At the r²SCAN level, ScZn2 (P-62m, #189) shows a mass density of 5.729 g/cm³, an average nearest-neighbor distance of 2.653 angstrom, an a of 7.034 angstrom, a lattice parameter c of 3.566 angstrom and a closest interatomic contact involving zinc of 2.568 angstrom.
At the r²SCAN level, cubic GaN (+2% biaxial strain in the (110) plane) shows a mass density of 5.900 g/cm³, an average nearest-neighbor distance of 1.962 angstrom, a shortest Ga–neighbor distance in the first coordination shell of 1.962 angstrom, a distance from gallium to the furthest atom in its first coordination sphere of 1.980 angstrom and an out-of-plane strain normal to (110) of -0.988 %. As measured, unstrained GaN (zincblende, F-43m) has a density of 6.095 g/cm³.
At the HSE06 level, KS (P63/mmc, #194) shows a mass density of 1.921 g/cm³, an average nearest-neighbor distance of 2.692 angstrom, an a of 5.077 angstrom, a lattice parameter c of 11.02 angstrom and an average S-site bond length (first coordination sphere) of 2.133 angstrom. Measurements on KS (P-62m) find a density of 1.97 g/cm³.
According to r²SCAN, MgSn2S3 (P-3m1, #164) has a mass density of 4.422 g/cm³, an average nearest-neighbor distance of 2.778 angstrom, an a of 3.962 angstrom, a lattice parameter c of 9.887 angstrom and an average nearest-neighbor distance at the 6-coordinate Mg site of 2.680 angstrom.
According to r²SCAN, Ta5W (P-3m1) has a mass density of 17.11 g/cm³, an average nearest-neighbor distance of 2.824 angstrom, an a of 4.635 angstrom, a lattice parameter c of 5.679 angstrom and an average nearest-neighbor distance at the 8-coordinate W site of 2.827 angstrom.
At the r²SCAN level, Pd3Bi (Pmmn, #59) shows a mass density of 12.69 g/cm³, an average nearest-neighbor distance of 2.856 angstrom, an a of 4.746 angstrom, a b lattice parameter of 5.792 angstrom, a lattice parameter c of 5.028 angstrom and an average nearest-neighbor distance at the 12-coordinate Bi site of 2.908 angstrom.
According to r²SCAN, Ba2HfTaO6 (Fm-3m, #225) has a mass density of 8.614 g/cm³, an average nearest-neighbor distance of 2.218 angstrom, an a of 8.257 angstrom and an average nearest-neighbor distance at the 6-coordinate Hf site of 2.093 angstrom.
At the r²SCAN level, ZnSe (-1.5% uniaxial strain along [001]) shows a mass density of 5.293 g/cm³, an average nearest-neighbor distance of 2.450 angstrom, a shortest Zn–neighbor distance in the first coordination shell of 2.450 angstrom, a distance from zinc to the furthest atom in its first coordination sphere of 2.450 angstrom and a mean strain normal to the load axis of 0.563 %. Measurements on unstrained ZnSe (sphalerite, F-43m) find a density of 5.264 g/cm³.
At the r²SCAN level, MgHfN2 (P3m1) shows a mass density of 7.713 g/cm³, an average nearest-neighbor distance of 2.075 angstrom, an a of 3.250 angstrom, a lattice parameter c of 5.433 angstrom and an average nearest-neighbor distance at the 4-coordinate Mg site of 2.119 angstrom.
According to r²SCAN, Nb4TiMo (P-3m1) has a mass density of 8.244 g/cm³, an average nearest-neighbor distance of 2.710 angstrom, an a of 4.695 angstrom, a lattice parameter c of 5.438 angstrom and an average nearest-neighbor distance at the 8-coordinate Ti site of 2.822 angstrom.
According to r²SCAN, Nb2RuCo (P4/mmm) has a mass density of 9.653 g/cm³, an average nearest-neighbor distance of 2.707 angstrom, an a of 4.106 angstrom, a lattice parameter c of 3.528 angstrom and an average nearest-neighbor distance at the 12-coordinate Co site of 2.772 angstrom.
According to r²SCAN, CdAl2Te4 (I422, #97) has a mass density of 5.162 g/cm³, an average nearest-neighbor distance of 2.742 angstrom, an a of 8.061 angstrom, a lattice parameter c of 6.701 angstrom and an average nearest-neighbor distance at the 8-coordinate Cd site of 3.406 angstrom. In experiments on CdAl2Te4 (defect chalcopyrite (uncertain), I-4), the density is 5.1 g/cm³.
According to HSE06, Li2InBS4 (I-4, #82) has a mass density of 2.970 g/cm³, an average nearest-neighbor distance of 2.131 angstrom, an a of 5.513 angstrom, a lattice parameter c of 9.851 angstrom and an average nearest-neighbor distance at the 4-coordinate Li site of 2.447 angstrom.
According to HSE06+D3, OF2 (I41/amd) (at 2 GPa) has a mass density of 2.109 g/cm³.
According to r²SCAN, Hf2BiN (P63/mmc) has a mass density of 13.69 g/cm³, an average nearest-neighbor distance of 2.471 angstrom, an a of 3.485 angstrom, a lattice parameter c of 13.38 angstrom and an average nearest-neighbor distance at the 12-coordinate Bi site of 3.253 angstrom.
At the r²SCAN level, InBi2O4Br (P4/mmm, #123) shows a mass density of 8.310 g/cm³, an average nearest-neighbor distance of 2.389 angstrom, an a of 3.823 angstrom, a lattice parameter c of 9.251 angstrom and an average nearest-neighbor distance at the 4-coordinate Bi site of 2.219 angstrom.
According to r²SCAN, NbTaWMo (Cmm2, #35) has a mass density of 13.75 g/cm³, an average nearest-neighbor distance of 2.760 angstrom, an a of 3.217 angstrom, a b lattice parameter of 4.614 angstrom, a lattice parameter c of 9.011 angstrom and an average nearest-neighbor distance at the 14-coordinate Nb site of 2.978 angstrom. As measured, NbTaWMo (bcc, Im-3m) has a density of 13.7 g/cm³.
According to r²SCAN, YTiC (P4/nmm) has a mass density of 4.652 g/cm³, an average nearest-neighbor distance of 2.133 angstrom, an a of 3.565 angstrom, a lattice parameter c of 8.357 angstrom and an average nearest-neighbor distance at the 6-coordinate C site of 2.446 angstrom.
At the r²SCAN level, HfNbGe2 (R-3m, #166) shows a mass density of 9.171 g/cm³, an average nearest-neighbor distance of 2.648 angstrom, an a of 3.749 angstrom, a lattice parameter c of 18.59 angstrom and an average nearest-neighbor distance at the 6-coordinate Nb site of 2.633 angstrom.
At the r²SCAN level, Pd2Mg3 (P-3m1) shows a mass density of 5.086 g/cm³, an average nearest-neighbor distance of 2.685 angstrom, an a of 4.469 angstrom, a lattice parameter c of 5.395 angstrom and an average Mg-site bond length (first coordination sphere) of 2.902 angstrom.
At the r²SCAN+D3(BJ) level, Al2TeSeAt2 (P-1) shows a mass density of 5.209 g/cm³, an average nearest-neighbor distance of 2.533 angstrom, an a of 8.095 angstrom, a b lattice parameter of 8.102 angstrom, a lattice parameter c of 8.463 angstrom and a mean Se–neighbor distance (3 nearest neighbors) of 2.460 angstrom.
According to r²SCAN, TaNbMo2 (Fm-3m, #225) has a mass density of 11.62 g/cm³, an average nearest-neighbor distance of 2.786 angstrom, an a of 6.434 angstrom and a closest interatomic contact involving molybdenum of 2.786 angstrom.
At the r²SCAN+D3(BJ) level, VZrS3Se (Cm) shows a mass density of 4.199 g/cm³, an average nearest-neighbor distance of 2.433 angstrom, an a of 13.13 angstrom, a b lattice parameter of 3.532 angstrom, a lattice parameter c of 6.078 angstrom and a lattice angle β of the conventional cell of 117.0 deg.
At the HSE06 level, CaSF (C2/m, #12) shows a mass density of 2.825 g/cm³, an average nearest-neighbor distance of 2.262 angstrom, an a of 5.419 angstrom, a b lattice parameter of 5.419 angstrom, a lattice parameter c of 7.781 angstrom and a lattice angle β of the conventional cell of 110.3 deg.